First-principles data

According to rev-vdW-DF2, Al(acac) adsorbed on Mo(110) (acac: acetylacetonate) has a shortest bond from adsorbate Al to surface Mo of 2.64 Å, a shortest bond from adsorbate C to surface Mo of 2.26 Å, a shortest bond from adsorbate H to surface Mo of 2.04 Å, a shortest bond from adsorbate O to surface Mo of 2.16 Å, a C-H bond length within the adsorbate of 1.16 Å and a longest C-C bond length within the adsorbate of 1.51 Å.